Compound	Space group	System	Theory	Remark	Result
MgAl	-	thin (11-20)-oriented layer, about 9 Å thick ({110} on the underlying cubic axes), with Zn for the outermost Mg	PBE	-	calculated band gap 0.00 eV
defect chalcopyrite zinc thiogallate	-	substitutional aluminum impurity at the zinc site, 1 in 5	r2SCAN	-	substitution energy 1.14 eV
ZrNb2	Fd-3m	neutral zirconium antisite on the niobium site, 24-atom cell	TPSS	-	D(E) averaged from about 0.4 eV below to about 0.4 eV above EF 1.548 states/eV per atom
GeSb2Te4 (GST124)	R3m	ultrathin sheet, 1 layer	LDA	doubtful	ionization energy 5.43 eV
Ga5As2Sb3	Imm2	(100) surface, 4.2 Å film	r2SCAN	-	average nearest-neighbor distance 2.485 Å; extent of the slab's atomic coordinates along the surface normal 2.966 Å; closest atom–atom distance 2.395 Å
Sc3InN4	C2/m	(010) facet, 6.4 Å film	PBE	-	electron affinity (EA) 3.10 eV
hafnon (hafnium silicate)	-	(110) facet, 9.3 Å film	PBEsol	-	surface energy 1.38 J m⁻²
willemite-II silicon nitride	-	neutral nitrogen interstitial, 28-atom cell	PBE	-	net magnetic moment of the simulation cell (spin only) 1 Bohr magnetons; largest atomic spin magnetic moment 0.171 Bohr magnetons